Simulation summary

## wurtzite AlN alloyed with Ca and Si at 16.7% and 16.7% of the cation sites, respectively, (0001) film, -2% biaxial strain, one Al32Ca8Si8N48 SQS
r2SCAN+rVV10 results
remark: not checked against measurements
longitudinal acoustic velocity along c (open circuit): 10.00 km/s

## the gas-phase silylation SnCl2 + SiH4 → Sn(SiH3)Cl + HCl
PBE0-D3(BJ)//ωB97X-D3(BJ) results
remark: not checked against measurements
ΔH_rxn at 298 K: 125.8 kJ/mol